Computed values

When an SnS-type monolayer of PbSnS2 (Sn and S above, Pb and S below) (polar shift along the rectangular-cell diagonal, fully relaxed) is calculated with DFT-LDA (remark: not checked against measurements), the energy relative to the polar phase is 0.32 meV per 4-atom cell.
We ran r²SCAN-D4//ωB97X-D3(BJ) on the gas-phase dissociation Mg(EtCp)F → MgF + EtCp (remark: not checked against measurements) and found that its bond dissociation energy (BDE) at 0 K is 3.28 eV.
We ran HSE06 hybrid DFT on a regular silicon-silicon bond near the interface of SiO2 with (001) silicon (structural model 3) (1.6 Å into the Si from interface 1, total charge 0, reaction: Si-Si + HCl → Si-Cl + H-Si) (remark: one path at one site in one model; not checked against measurements) and found that its energy of reaction (final minus initial state) is 0.50 eV.
We ran rev-vdW-DF2 on the reaction C2* → 2 C* on Al/Cu-terminated η2-CuAl(001) (axes b < c < a) (remark: the surface itself rearranges) and found that its dTS(C–C) of the breaking bond is 2.15 Å, its ν_imag of the transition state (magnitude, slab frozen) is 309 1/cm, its net charge on the adsorbate at the saddle point (Bader partitioning) is -3.25 e and its E_ZPE(TS) − E_ZPE(IS) is -0.08 eV.
We ran transition-state theory on RPBE with r²SCAN+rVV10's prefactor on an Ag adatom on Ag(110) (remark: the same calculation in r2SCAN+rVV10 missed its lab check on barriers) and found that its hop frequency per pathway in the easiest direction at 25 °C is 1.8e+08 s⁻¹, its hop frequency per pathway in the easiest direction at 100 °C is 1.1e+09 s⁻¹, its hop frequency per pathway in the easiest direction at 250 °C is 9e+09 s⁻¹ and its hop frequency per pathway in the easiest direction at 400 °C is 2.9e+10 s⁻¹.
We ran LAK on r²SCAN geometries on a Ga atom (bonded to 4 O; 3.18 Å from the defect) at interstitial H (charge +1; as a hydroxyl; nearest metals Ga at 2.4 Å, Zn at 2.6 Å, In at 2.7 Å, Ga at 3.2 Å and Zn at 3.3 Å) in amorphous InGaZnO4 of low density (4.75 g/cm³) (remark: such values missed their lab check; a learned potential made the glass; includes a lasting rearrangement of the glass; the sign means little, as η is near 1) and found that its C_Q(⁷¹Ga) is 16.5 MHz.
When rock salt AlN with B on 16.7% of the cation sites and Lu on 16.7% of the cation sites (stress-free, one quasi-random Al32B8Lu8N48 cell) is calculated with r²SCAN+rVV10 (remark: not checked against measurements), the lattice parameter a is 4.229 Å.
We ran r2SCAN meta-GGA on a Ga atom (bonded to 4 O; 3.94 Å from the defect) at interstitial H (charge +1; as a hydroxyl; nearest metals Ga at 2.3 Å, Zn at 2.4 Å, Ga at 2.5 Å, Ga at 2.5 Å and Zn at 2.6 Å) in a-Ga-Zn-O (cation ratio Ga:Zn = 2:1) (remark: such values missed their lab check; a learned potential made the glass) and found that its C_Q(⁷¹Ga) is -21.8 MHz and its electric field gradient asymmetry parameter is 0.67.